According to HSE06, a (101)-oriented surface of AlNb2Ru3 (#123) (d_slab = 11.7 Å) has a calculated band gap of 0.0 eV.

According to HSE06+D3, PtS4Se2Sn2 (#8) has a calculated band gap of 1.7 eV.